the SiF3-N(SiH3)2 + H2O reaction in aqueous solution (Si–N cleavage, silicon nitride cluster model) (1 further explicit water, in pure water, associative path) was studied in DLPNO-CCSD(T)/CBS//B3LYP-D4 plus ωB97M-V/SMD solvation (remark: this method missed its lab check; the vibrations don't confirm a saddle), where its first transition-state free energy referenced to the reactants at infinite separation (silicon–oxygen bond formation, 25 °C) equals 31.8 kJ mol⁻¹. Within HSE06, the W_Hf–Ga_Hf complex in HZO [Pc, no. 7] (polar orthorhombic phase, Hf and Zr in alternate (001) planes, charge -1, spin 1, about C1 symmetry, nucleus: O with 1 W at 1.99 Å and 2 Zr at 2.03 to 2.14 Å, 1.99 Å from the atom with the most spin) is found to have an a_iso(¹⁷O) of 1.44 MHz, a ¹⁷O anisotropic hfi parameter (A∥ − a)/2 of 2.75 MHz, a quadrupolar coupling constant χ of oxygen-17 of -2.48 MHz, an asymmetry parameter η of 0.39, a ∫(ρ↑ − ρ↓) dV over the atom's Voronoi cell of 0.069 electrons and an integrated p spin density inside the atomic PAW sphere of 0.018 electrons. The Hf_Ge–F_O complex in α-quartz germania (charge 0, spin 1/2, about C1 symmetry, nucleus: O with 1 Ge at 1.73 Å and 1 Hf at 1.93 Å, 3.39 Å from the atom with the most spin) was studied in PBEsol on HSE06 geometries (remark: this charge is never the stable one), where its a_iso(¹⁷O) equals -19.8 MHz, its ¹⁷O anisotropic hfi parameter (A∥ − a)/2 equals -1.58 MHz, its quadrupolar coupling constant χ of oxygen-17 equals -5.45 MHz and its ∫(ρ↑ − ρ↓) dV over the atom's Voronoi cell equals 0.026 electrons. A Cl atom (bonded to Hf; one of 2 alike) of intact adsorbed HfCl4 on (0001) face of alpha-phase Al2O3, hydroxylated to 5.1 terminally bound and 5.1 bridge-bonded OH per nm² (coverage 0.73 per nm²) was studied in HSE06 ΔSCF on r²SCAN+rVV10 geometries (remark: not checked against measurements; a bond of the surface opens), where its Cl 2p3/2 core-level shift (CLS) from the line of Cl bound to Hf in gas-phase HfCl4 equals -1.54 eV. Within rev-vdW-DF2//r²SCAN+rVV10, Sn(NMe2)4 adsorbed on hydroxylated wurtzite ZnO(10-10), with 3.0 terminal OH, 3.0 bridging OH and 3.0 H2O per nm² (coverage 0.75 per nm², reacted: SnC8H25N4 (with H from the surface, on O)) (remark: not checked against measurements; other products may be lower) is found to have an adsorption energy of the reacted state relative to the gas-phase molecule (negative if exothermic) of -1.28 eV. Within r2SCAN, an O atom (bonded to 1 In and 2 Ga; 3.38 Å from the defect) at an O vacancy (charge +2; the missing O was bonded to 3 In and 1 Ga; nearest metals In at 2.4 Å, Ga at 2.5 Å, In at 2.5 Å, In at 2.6 Å and Ga at 3.3 Å) in amorphous In-Ga-O with In:Ga = 2:1 (remark: such values missed their lab check; a learned potential made the glass; includes a lasting rearrangement of the glass) is found to have an electric quadrupole coupling constant C_Q of the O-17 nucleus of 6.07 MHz and an electric field gradient asymmetry parameter of 0.11. A kink along the alternating A/B close-packed steps between (0001) terraces of titanium [P63/mmc, no. 194] (unreconstructed, from the vicinal (-1 3 -2 18) surface with kinks 7.2 Å apart and terraces 9.0 Å wide, mean of the A and B steps, mean over the Ti atoms with 10 neighbours within 3.41 Å) was studied in PBEsol, where its outward displacement from the bulk position normal to the vicinal surface equals -0.11 Å, its mean signed deviation of bond lengths from their bulk values equals -1.3 % and its mean energy of the filled d states (EF set to zero) equals -1.15 eV. polar orthorhombic (Pca21) ZrO2 with Sr on 6.25% of the cation sites and compensating vacancies on 3.12% of the O sites (clamped to the polar phase's (111) plane at 0% biaxial strain, in its own lowest orientation, one quasi-random Zr30Sr2O62 cell) was studied in r²SCAN+rVV10 (remark: not checked against measurements), where its total energy relative to the ferroelectric orthorhombic (Pca2_1) film equals 0.0 meV per formula unit. Within PBEsol ΔSCF on r²SCAN+rVV10 geometries, an F atom (bonded to Ir of the surface) of the adsorbed product of the step WF6 → WF5* + F* on bare Ir(111) (coverage 0.98 per nm²) (remark: not checked against measurements; the product may have lower forms) is found to have a BE(F 1s) + Φ(adsorbate-free surface) − BE(F 1s, F bonded to W in WF6 gas) of -5.75 eV. an added Rh atom in a-Ge2As3Se5 (charge 0, mean over cells' lowest sites) was studied in r2SCAN (remark: not checked against measurements; a learned potential made the glass; charge or spin leaves the guest in some cells; the guest binds to a flaw of the glass in some cells; the glass settled further in some cells), where its insertion energy relative to bulk Rh equals -0.07 eV and its formation energy with μ_Rh set to the energy of an isolated Rh atom equals -5.47 eV. Al on Zr's site next to interstitial H in monoclinic ZrO2 [P21/c] (charge +1, spin 1/2, about C1 symmetry, nucleus: O with 4 Zr at 2.15 to 2.33 Å, 2.54 Å from the atom with the most spin) was studied in HSE06 (remark: a lower, rearranged state exists), where its smallest-magnitude principal value of the ¹⁷O hyperfine tensor equals -1.62 MHz, its principal component of A(¹⁷O) with the second-largest magnitude equals -1.66 MHz, its ¹⁷O principal hyperfine coupling constant (largest in magnitude) equals -14.0 MHz and its core contribution to the ¹⁷O Fermi contact term equals 3.14 MHz. a shorted capacitor of polar (Pca21) HfO2 (001) between W(110) electrodes (8 cation planes thick, bcc W strained to fit the film, abrupt single-domain model, polarization counted from cubic fluorite, with 1/2 O added for each outermost cation at its top interface, polarized away from the top interface) was studied in TASK on r²SCAN+rVV10 geometries (remark: not checked against measurements), where its E⊥ in the film (normal to the film plane, negative if opposing P) equals 1.7 MV/cm. Within LAK on r²SCAN geometries, an In atom (bonded to 5 O; 3.17 Å from the defect) at interstitial H (charge -1; as a hydroxyl; nearest metals In at 2.6 Å, In at 2.8 Å, In at 2.8 Å, In at 2.8 Å and In at 3.2 Å) in amorphous In-Zn-O with In:Zn = 2:1 (remark: such values missed their lab check, which had only other elements; a learned potential made the glass; it may ionize in a larger cell; metals trap two of the electrons, and in HSE06 such forms are almost never as stable as charge +1; includes a lasting rearrangement of the glass) is found to have a ¹¹⁵In nuclear quadrupole coupling constant (C_Q) of 168 MHz. gaseous SiMe(NMe2)3 (name: tris(dimethylamino)(methyl)silane) was studied in binary-encounter-Bethe (BEB) theory on G0W0 levels//ωB97X-D3(BJ) (remark: not checked against measurements), where its Maxwell-averaged electron ionisation rate coefficient ⟨σv⟩ at Te = 2 eV equals 1.1e-15 m³/s, its Maxwell-averaged electron ionisation rate coefficient ⟨σv⟩ at Te = 3 eV equals 7.6e-15 m³/s, its Maxwell-averaged electron ionisation rate coefficient ⟨σv⟩ at Te = 5 eV equals 4.5e-14 m³/s and its Maxwell-averaged electron ionisation rate coefficient ⟨σv⟩ at Te = 10 eV equals 2.3e-13 m³/s. the gas-phase dissociative electron attachment e⁻ + W(vtms)(CO)4 → W(CO)4⁻ + SiMe3(vinyl) (vtms: vinyltrimethylsilane) was studied in r²SCAN-D4//ωB97X-D3(BJ) (remark: not checked against measurements), where its thermodynamic threshold energy at 0 K equals -0.11 eV. Within RPBE on r²SCAN+rVV10 geometries, a shorted capacitor of tetragonal (P4mm) PbZr0.5Ti0.5O3 (001) between Ru(0001) electrodes (11 cation planes thick, ending in PbO, ordered alloy, hcp Ru strained to fit the film, single domain) (remark: the same calculation in HSE06 missed its lab check; an interface reacted) is found to have an electron SBH at the interface on the tail side of the polarization vector of 0.67 eV, an electron barrier height for polarization directed toward the interface of 1.25 eV, a depth of the valence-band maximum below the electrode Fermi level (P away from the interface) of 1.81 eV and a hole barrier Φh at the interface with positive bound polarization charge of 1.23 eV. rutile GeO2 (P42/mnm) doped with Zr on 2.08% of the Ge sites (7.5×10²⁰ cm⁻³) (periodic array of neutral dopants, at the undoped r2SCAN lattice, no spin-orbit coupling) was studied in LAK on r²SCAN geometries (remark: not checked against measurements), where its band centre of the lowest Zr d band within the conduction band, measured from the valence band maximum equals 4.52 eV, its lower edge of the lowest Zr d band in the conduction band relative to the VBM equals 4.45 eV, its lowest Zr d conduction-band resonance, upper edge above the VBM equals 4.58 eV, its occupation of the lowest Zr d level in the conduction band equals 0.0 % and its share on Zr of the lowest Zr d level in the conduction band equals 60 %. Within r²SCAN+rVV10, the removal of one surface atom as NbF5(g) on Nb(110) surface carrying 9.8 adsorbed fluorine atoms per nm², with no termination before adsorption (0.92 nm² cell) (remark: not checked against measurements; an upper bound) is found to have an energy cost of removal at the easiest site found, with any ligands abstracted from the surface of 8.34 eV. Within HISS, the F_i–S_Si complex in diamond cubic silicon (net spin 0 μB at charge +1 and 1 μB at charge 0) (remark: it has rearranged away from the named sites; such values missed their lab check) is found to have a relaxation energy in charge state +1, from the equilibrium geometry of charge state 0 of 0.02 eV, a mean number of phonons emitted (Huang–Rhys factor) on relaxing in charge state +1 from the charge 0 geometry of 0.43, a ħω_eff, charge state q = +1, along the +1/0 configuration coordinate of 35 meV, a relaxation energy in charge state 0, from the equilibrium geometry of charge state +1 of 0.01 eV, a mean number of phonons emitted (Huang–Rhys factor) on relaxing in charge state 0 from the charge +1 geometry of 0.40 and a ħω_eff, charge state q = 0, along the +1/0 configuration coordinate of 33 meV. Within r²SCAN on HSE06 geometries, Re_Si in low quartz (silica) (charge 0, spin 1/2, about C2 symmetry, nucleus: O with 2 Si at 1.61 to 1.62 Å, 3.47 Å from the atom with the most spin, mean of 2 alike) (remark: in a test radical the isotropic part was over 25% off the all-electron value) is found to have an a_iso(¹⁷O) of -0.21 MHz and a ¹⁷O anisotropic hfi parameter (A∥ − a)/2 of -0.30 MHz. Within r²SCAN+rVV10, a top Sr atom (originally bonded to 7 F) carrying 1 NH2 (the surface has 1 F fewer) on (111)-oriented SrF2 surface (1.29 nm² cell) is found to have a Bader net atomic charge (NAC) of Sr of 1.70 e, a Q_Bader(ligands, total) of -0.81 e, an outward atomic displacement of Sr of 0.01 Å, a minimum Sr-surface bond length of 2.47 Å and a number of remaining Sr–surface bonds of 6. Within LAK on r²SCAN geometries, a Ga atom (bonded to 4 O; 3.88 Å from the defect) at an O vacancy with one H 4.0 Å away (charge +1; as H on metal; the missing O was bonded to 3 Ga; the metals nearest to the vacant site are Ga at 1.7 Å, Ga at 2.1 Å, Ga at 2.4 Å, Ga at 3.0 Å and Ga at 3.4 Å) in amorphous Ga-Zn-O with Ga:Zn = 5:1 (remark: such values missed their lab check; a learned potential made the glass; includes a lasting rearrangement of the glass) is found to have a ⁷¹Ga quadrupolar coupling constant C_Q of -6.1 MHz. Within RPBE, an isolated Mg atom adsorbed at the B-type ledge of Ag(111) (triangular microfacet geometry) is found to have an energy change on moving from the terrace to the foot of the step of -0.442 eV. A Ga atom (bonded to 5 O; to 4 O without the defect; 3.90 Å from the defect) at an O vacancy holding one H (charge +1; as H on metal; the missing O was bonded to 2 Ga and 1 Zn; nearest metals Ga at 1.8 Å, Zn at 2.0 Å, Ga at 2.8 Å, Zn at 3.3 Å and Ga at 3.5 Å) in amorphous multicomponent oxide with In, Ga and Zn cations in a mole ratio of 1:3:2 was studied in r2SCAN (remark: such values missed their lab check; a learned potential made the glass; includes a lasting rearrangement of the glass), where its ⁷¹Ga quadrupolar coupling constant C_Q equals -13.3 MHz and its electric field gradient asymmetry parameter equals 0.54. Within r2SCAN, interfacial Na in the Cu(111)/bcc-Ta(110) coincidence-lattice supercell (one solute atom per 0.78 nm², matched at 14:10 surface cells, rotated by 10.2°, Ta strained by 3.1% and -2.7%) (remark: this method missed its lab check; an idealized interface, with no sites tried inside the Ta; the conductor would break within itself first) is found to have a solute-induced change in the work of separation per solute atom in the Rice-Wang model, solute on the Ta side after fracture (negative = embrittling) of -2.47 eV and a change in ideal work of separation per area, solute remaining on the Ta surface of -0.51 J/m^2. The reaction H(g) + F* → HF(g) (abstraction by a radical) at a surface C atom on diamond (110) (H-terminated apart from the reacting site) (a neighbouring C bears H, 1.07 nm² cell) was studied in transition-state theory on ωB97M-V//r²SCAN+rVV10 with a CCSD(T) cluster correction (remark: r2SCAN+rVV10 missed its lab check on barriers), where its decadic logarithm of the rate per available site in 1/s, from the gas phase over the barrier, at 1 Torr and 700 °C equals 0.1, its decadic logarithm of the rate per available site in 1/s, from the gas phase over the barrier, at 1 Torr and 900 °C equals 1.1 and its decadic logarithm of the rate per available site in 1/s, from the gas phase over the barrier, at 1 Torr and 1100 °C equals 1.8. Within r2SCAN, an O atom (bonded to 1 In, 1 Ga and 2 Zn; 3.06 Å from the defect) at an O vacancy holding two H (charge +2; as one H on metal and a hydroxyl; the missing O was bonded to 1 In and 2 Zn; nearest metals Zn at 1.9 Å, Zn at 2.0 Å, In at 2.1 Å, In at 3.3 Å and Ga at 3.4 Å) in amorphous multicomponent oxide with In, Ga and Zn cations in a mole ratio of 3:1:2 (remark: not checked against measurements; a learned potential made the glass; without the cell's charged background, about 0.2 eV higher per unit of positive charge; with the core hole its sign may differ) is found to have an O 1s XPS binding energy shift (initial-state approximation) referenced to the mean of all O sites in the defect-free film of 0.61 eV and an initial-state chemical shift of the O 1s XPS binding energy from the same atom's defect-free value of 0.22 eV. Within r2SCAN, Be on In's site next to O on P's site in zinc-blende InP [F-43m] (charge +2, Cs symmetry, local vibrational mode: the 5th highest of 8 found about its light atoms) is found to have a fraction of the mode's kinetic energy on a P atom 1.60 Å from the defect's O atom of 0.53, a KE(defect Be)/KE(mode) of 0.08, a mode KE fraction on one P at 2.16 Å from defect Be (higher of 2 values) of 0.07, a mode KE fraction on one P at 2.16 Å from defect Be (lower of 2 values) of 0.07, a KE(defect O)/KE(mode) of 0.05 and a modal KE fraction (nearby In, higher value of 2) of 0.03. Within PBE0-D3(BJ)/SMD//B3LYP-D4, Cl⁻-mediated splitting of WO2(OH)-OWO2OH (WO3 model cluster) at its W–O bond under aqueous conditions (3 further explicit waters, etchant at 1 mol/L, a path on which the metal first binds the new group) (remark: this method missed its lab check; rough, as its top isn't a saddle; the metal has fewer neighbors than in many solids, so may react far more easily than its film; the metal may hold too few waters; ωB97M-V's barriers on metals are below measured ones; forms with a further bridge, which can be much lower, were left out) is found to have an effective activation Gibbs energy at 25 °C (maximum rise above the lowest preceding minimum, reactants included) of 46.0 kJ mol⁻¹ and a log₁₀(k_TST/s⁻¹) per bond (25 °C, [etchant] = 1 M) of 4.7. Within harmonic transition-state theory on rev-vdW-DF2, the reaction Ru(cyclo[CCHCHCHCHCH])* → Ru* + cyclo[CCHCHCHCHCH]* on Al/Ru-terminated RuAl(110) (remark: this method missed its lab check on barriers; an adsorbate's ring lies on the surface, and has nearly left its metal; the saddle has no imaginary mode on a rigid slab) is found to have a log10 kf(200 °C) in s⁻¹ of -1.3, a log10 kf(300 °C) in s⁻¹ of 1.1 and a log10 kf(400 °C) in s⁻¹ of 2.9. An O atom (bonded to 3 In and 1 Zn; 2.91 Å from the defect) at an O vacancy (charge +2; the missing O was bonded to 3 In and 1 Zn; nearest metals Zn at 2.1 Å, In at 2.5 Å, In at 2.6 Å, In at 2.8 Å and Zn at 3.1 Å) in amorphous In-Ga-Zn oxide (In:Ga:Zn = 5:1:3) was studied in r2SCAN (remark: not checked against measurements; a learned potential made the glass; includes a lasting rearrangement of the glass; without the cell's charged background, about 0.2 eV higher per unit of positive charge; with the core hole its sign may differ), where its O 1s XPS binding energy shift (initial-state approximation) referenced to the mean of all O sites in the defect-free film equals 0.03 eV and its initial-state chemical shift of the O 1s XPS binding energy from the same atom's defect-free value equals -0.01 eV. near-interfacial indium vacancy in the Al2O3/In0.5Ga0.5As(110) system (2.6 Å into the In0.5Ga0.5As from interface 2, the lower (110) face of In0.5Ga0.5As against Al2O3, at a site bonded to 4 As, Fermi level at the VBM of In0.5Ga0.5As, against tetragonal In) was studied in r2SCAN (remark: one site in one model; includes a wider rearrangement of the stack; not checked against measurements), where its ΔHf (q = 0) equals 2.55 eV.